formula & symmetry & functional & remark & net spin moment [μ_B/atom] \\
\hline
ZrMn6Ge6 & P6/mmm & r²SCAN & - & 0.00 \\
RbAuBr3Cl & C2 & r2SCAN+rVV10 & - & 0.00 \\
Co$_{2}$NaTeO$_{6}$ & Fdd2 & r2SCAN+U & the magnetic order is undecided & 0.30 \\
Pt$_{2}$SeI$_{2}$ & I$\bar{4}$m2 & r2SCAN+rVV10 & - & 0.00 \\